Crystal	System	Functional	Remark	Result
OH-terminated α-cristobalite SiO2(101) bearing 4.9 single Si–OH groups per square nanometer	O atom (in C3H7Cl3MoO; bonded to C and Mo) of the adsorbed product of the step O-MoCl4* + iPrOH → O-MoCl3(OiPr)* + HCl (earlier: MoCl5 binds at O-H and loses Cl as HCl), surface concentration Γ = 0.61 nm⁻²	r2SCAN+rVV10	the product may have lower forms	length of the O–C bond 1.43 Å; length of the O–Mo bond 1.80 Å; Δz above the uppermost heavy atom of the adsorbate-free surface 2.4 Å
OH/H-terminated Si(100)-(2×1) (one of each per dimer, all OH on the same side of the dimer row)	O atom (in a molecule with no bond to the surface; bonded to C; accepting an H bond from O) of intact adsorbed HCOOH, surface concentration Γ = 0.85 nm⁻²	r2SCAN+rVV10	at best metastable, as a reacted form is lower	length of the O–C bond 1.22 Å; length of the hydrogen bond accepted from oxygen, measured between H and the acceptor 1.77 Å; Δz above the uppermost heavy atom of the adsorbate-free surface 0.2 Å